First-principles data

gaseous P(OEt)⁻, anion of: ethoxophosphorus
functional: ωB97M-V//ωB97X-D3(BJ)
2S+1 (ground state): 2

Ta(NtBu)(NEt2)3 adsorbed on β-Si3N4(0001) with 6.0 NH2 and 6.0 NH per nm², coverage 0.67 per nm², intact
functional: RPBE-D3//r²SCAN+rVV10
remark: not checked against measurements
binding energy to the surface (negative if bound): -1.01 eV

polar o-phase (Pca21) ZrO2 (111) film with 5 layers of metal ions and vacuum on both sides, polar c axis, 1 O replaced with F (2 F per O) on each face of a 46 Å² surface cell
functional: r²SCAN+rVV10
remark: not checked against measurements; includes the effect of the field from its faces' net charge; it may have no barrier to the lower form; only metastable
slab excess energy over the bulk crystal and isolated HF and H2O at 0 K, divided by the combined area of both faces: 0.726 J/m²
excess energy over the bulk monoclinic (P21/c) polymorph and free HF and H2O molecules at 0 K: 242.0 meV per cation
ΔE per O → 2 F exchange vs. the bare slab (HF in, H2O out, negative if favorable): -2.466 eV
excess energy over the most stable geometry identified for the same slab: 16 meV per cation

P at the coincidence interface of Rh(111) with Si-terminated 3C-SiC(111), substituting on the most open Rh site, one solute atom per 0.75 nm², matched at 4:3 surface cells, rotated by 30°, SiC strained by 0.7% and 0.7%
functional: r²SCAN
remark: not checked against measurements; an idealized interface, with no sites tried inside the SiC
E_seg relative to a substitutional site in bulk Rh (negative if bound): -0.44 eV

isolated Ni⁰–Sn⁰ atom pair, energies in the center-of-mass system, collision at zero impact parameter, lowest state found
functional: scalar-relativistic LDA
remark: not checked against measurements
internuclear separation at closest approach for E = 1 eV: 1.712 Å
internuclear separation at closest approach for E = 3 eV: 1.654 Å
internuclear separation at closest approach for E = 10 eV: 1.520 Å
internuclear separation at closest approach for E = 30 eV: 1.333 Å
internuclear separation at closest approach for E = 100 eV: 1.089 Å
internuclear separation at closest approach for E = 300 eV: 0.855 Å

gas-phase ion-pair formation e⁻ + SnMe3Cl → SnMe3⁺ + Cl⁻ + e⁻
functional: CCSD(T)//ωB97X-D3(BJ)
remark: not checked against measurements
thermochemical reaction threshold ΔE(0 K): 7.11 eV

TaC (Fm-3m), Ag migration by the vacancy mechanism, on C's site, paired with a vacancy of C, rich limits set by the pure elements or spontaneous vacancies, ignoring other compounds
functional: r²SCAN
remark: this method missed its lab check; diffusion in real samples may be far faster
Ta-rich activation energy for diffusion via equilibrium vacancies: 3.19 eV
C-rich activation energy for diffusion via equilibrium vacancies: 3.82 eV

MgO (Fm-3m), B on Mg's site, charge 0, spin 1/2, about C3v symmetry, nucleus: Mg with 6 O at 1.96 to 2.13 Å, 4.7 Å from the atom with the most spin, mean of 3 alike
functional: PBEsol on HSE06 geometries
remark: the isotropic part lacks core polarization
A_iso(²⁵Mg): -5.17 MHz
anisotropic ²⁵Mg hyperfine coupling constant b (A∥ = a + 2b): -0.14 MHz